InAlB2Sb4 (Cm), (010) surface, 10.1 Å film | r2SCAN meta-GGA | valence band maximum below the vacuum level: 4.64 eV